Calculations on B₂Mg₃Pt₅ (P4/mbm, No. 127) with DFT (r2SCAN) yield a formation energy of -0.61 eV/atom.

With DFT (r2SCAN), we obtain for Sc4InN5 (I4/m) a formation energy of -1.70 eV/atom.

With r2SCAN+rVV10, we obtain for Zn2InAsTe2 (Pmn21) a formation energy of -0.47 eV/atom.

With DFT (r2SCAN), we obtain for Ba₂IrNaO₆ (Fm3̄m, No. 225) a formation energy of -1.98 eV/atom.

With DFT-PBEsol, we obtain for Ti13Pt19N6 (Pm-3m) a formation energy of -1.03 eV/atom.

Calculations on melilite-type MgO₇Si₂Sr₂ with DFT (r2SCAN) yield a formation energy of -3.25 eV/atom. As measured, MgO7Si2Sr2 (P-421m) has a formation enthalpy of -921.74 kcal/mol (298 K).

With r2SCAN+rVV10, we obtain for Ag₈HfK₈Mg₈O₃₂Sn₇ (P1, No. 1) a formation energy of -1.95 eV/atom.

Calculations on Ti4Mo2CoAl (R-3m) with DFT (r2SCAN) yield a formation energy of -0.29 eV/atom.

Calculations on LiMoO₃ (P1̄, No. 2) with r2SCAN+rVV10 yield a formation energy of -2.23 eV/atom.

With DFT (r2SCAN), we obtain for Co₂O₃₅Sc₂Sr₁₅Ti₆ (P1̄, No. 2) a formation energy of -3.10 eV/atom.

With hybrid DFT (HSE06), we obtain for Lu2TiO5 (Pnma) a formation energy of -3.54 eV/atom.

With DFT (r2SCAN), we obtain for Ga₄Pt₄Si₃Zn (P4̄3m, No. 215) a formation energy of -0.55 eV/atom.

With DFT (r2SCAN), we obtain for Bi₆O₁₉Sr₄ (I23, No. 197) a formation energy of -1.58 eV/atom.

With DFT (r2SCAN), we obtain for Sc2Hf7N10 (C2/m) a formation energy of -2.01 eV/atom.

Calculations on Ba₄LaO₈Sr₃ (I4/mmm, No. 139) with r2SCAN+rVV10 yield a formation energy of -2.88 eV/atom.

Calculations on CuGdMg₂Mo₆O₁₆ (P3m1, No. 156) with r2SCAN+U yield a formation energy of -2.18 eV/atom.